When Ba2CaIn2As4 in C2/m (calculated at 300 K) is calculated with r²SCAN+rVV10, the a-axis lattice thermal conductivity of a single 100 nm grain is 0.92 W/m-K, the κL along b in a single 100 nm grain is 1.6 W/m-K and the lattice thermal conductivity along the c axis within a single 100 nm grain is 0.89 W/m-K.
We ran DFT (r2SCAN) on Nd2AlO3N in I4mm and found that its highest longitudinal piezoelectric constant e is 1.93 C m⁻², its longitudinal d_max is 9.3 pC/N, its maximum shear piezoelectric response d_shear is 9.0 pC/N, its absolute value of the hydrostatic piezoelectric modulus dh is 2.8 pC/N, its maximum longitudinal piezoelectric voltage coefficient g33* is 37.6 mV m/N and its largest electromechanical coupling k_t² is 5.1 %.
When SmPdIn in P-62m is calculated with DFT (r2SCAN), the λep is 1.10, the Σλ_ν/λ for the three lowest phonon branches (ν = 1–3) is 25 %, the critical temperature for superconductivity with the 4f electrons treated as nonmagnetic is 7.9 K, the SC transition temperature including gap anisotropy in the absence of 4f moments is 10 K, the McMillan superconducting critical temperature in the absence of 4f moments is 7.9 K and the superconducting Tc^AD with 4f magnetism ignored is 8.4 K.
When holes in Heusler LiAg2In in Fm-3m is calculated with r²SCAN + SOC (remark: The undoped crystal's own electrons and holes change the coefficient by 10 μV/K or more up to 10²¹ per cm³ at 300 K, up to 10²¹ at 600 K and up to 10²¹ at 900 K, and the second set's often at heavier doping and lower temperature too. Those values hang on the overlap, and on giving electrons and holes the same relaxation time. r2SCAN can close a real gap), the absolute Seebeck coefficient S(T = 900 K) at doping level N = 1e+18 cm⁻³ is 1 uV/K, the absolute Seebeck coefficient S(T = 900 K) at doping level N = 1e+19 cm⁻³ is 1 uV/K, the absolute Seebeck coefficient S(T = 900 K) at doping level N = 1e+20 cm⁻³ is 1 uV/K and the absolute Seebeck coefficient S(T = 900 K) at doping level N = 1e+21 cm⁻³ is 0 uV/K.
We ran DFT (r2SCAN) on SrCa3IrO6 in C2 (remark: without LO-TO splitting) and found that its highest-frequency Γ mode without LO–TO splitting is 637 cm-1.
We ran DFT (r2SCAN) on YCoB2 in Pnma (calculated at 600 K) and found that its phonon frequency below which 50% of the heat is carried is 106 cm-1 and its phonon frequency below which 90% of the heat is carried is 160 cm-1.
When holes in YAlS3 in Pnma is calculated with r²SCAN + SOC, the absolute Seebeck coefficient S(T = 600 K) at doping level N = 1e+18 cm⁻³ is 614 uV/K, the absolute Seebeck coefficient S(T = 600 K) at doping level N = 1e+19 cm⁻³ is 418 uV/K, the absolute Seebeck coefficient S(T = 600 K) at doping level N = 1e+20 cm⁻³ is 235 uV/K and the absolute Seebeck coefficient S(T = 600 K) at doping level N = 1e+21 cm⁻³ is 96 uV/K.
We ran DFT (r2SCAN) on Ba2CaCrO6 in Fm-3m and found that its average self-force constant of Ba is 84 N/m, its average self-force constant of Ca is 177 N/m, its average self-force constant of Cr is 317 N/m and its average self-force constant of O is 155 N/m.
When electrons in ordered Sr0.5Ca0.5S3 in C2 is calculated with HSE06 + SOC, the absolute Seebeck coefficient S(T = 900 K) at doping level N = 1e+18 cm⁻³ is -722 uV/K, the absolute Seebeck coefficient S(T = 900 K) at doping level N = 1e+19 cm⁻³ is -525 uV/K, the absolute Seebeck coefficient S(T = 900 K) at doping level N = 1e+20 cm⁻³ is -332 uV/K and the absolute Seebeck coefficient S(T = 900 K) at doping level N = 1e+21 cm⁻³ is -166 uV/K.
We ran r²SCAN+U on CaMoF5 in C2/c and found that its energy above the convex hull is 32 meV atom⁻¹ and its mass density is 3.45 g/cm3.
When InBS2 in R-3m (at 300 K) is calculated with DFT (r2SCAN), the lattice thermal conductivity along the a axis is 0.91 W/m-K, the LTC along the b-axis is 0.91 W/m-K and the lattice thermal conductivity κl in the c direction is 0.24 W/m-K.
When RbGa3(SeO3)2F6 in P63mc (calculated at 300 K) is calculated with DFT (r2SCAN), the median velocity of phonons carrying heat along the worst-conducting direction is 1.8 km/s and the median τph (heat carriers, lowest-κ direction) is 16 ps.